Computed values

At the transition-state theory on HSE06-D3(BJ)//r2SCAN+rVV10 level, the reaction O-SiHCl2* + NH3 → O-SiHCl(NH2)* + HCl (co-reactant's ligand exchange; following O-H* + SiHCl3 → O-SiHCl2* + HCl; the grafted Si is bonded to one O of the surface) on α-cristobalite SiO2(101) with single silanols (one OH per surface Si) at 4.9 per nm² (1.63 nm² cell) (remark: r2SCAN+rVV10 missed its lab check on barriers; the products lie above the transition state) shows a base-10 logarithm of the rate constant (s⁻¹) at 300 °C, with the adsorbed state as the initial state of 8.0 and a base-10 logarithm of the rate constant (s⁻¹) at 400 °C, with the adsorbed state as the initial state of 8.6.
At the transition-state theory on RPBE//r2SCAN+rVV10 level, the reaction PH* → P* + H* (decomposition of an adsorbed fragment; the group's H moves to a surface Si atom that is two bonds from its site) bridging the two atoms of one dimer (Si and Si) on otherwise adsorbate-free Si(001)-(2×1) (2.36 nm² cell) (remark: r2SCAN+rVV10 missed its lab check on barriers; the path was followed in a higher electronic state) shows a log10 of the rate constant in s⁻¹ at 400 °C of 6.7, a log10 of the rate constant in s⁻¹ at 600 °C of 8.1, a log10 of the rate constant in s⁻¹ at 800 °C of 9.0 and a log10 of the rate constant in s⁻¹ at 1000 °C of 9.6.
At the transition-state theory on rev-vdW-DF2//r2SCAN+rVV10 level, the reaction PH2* + H* → PH* + H2(g) (elimination from an adsorbed fragment; the group's H leaves with the other site's H, and its P atom bonds to that site) at neighbouring atoms of two dimers in one row (Ge-PH2 and Ge-H) on otherwise H-covered Si(001)-2×1 (2.36 nm² cell) (remark: not checked against measurements; a spin crossing wasn't calculated) shows a log10 of the rate constant in s⁻¹ at 400 °C of 0.3, a log10 of the rate constant in s⁻¹ at 600 °C of 3.7, a log10 of the rate constant in s⁻¹ at 800 °C of 5.9 and a log10 of the rate constant in s⁻¹ at 1000 °C of 7.4.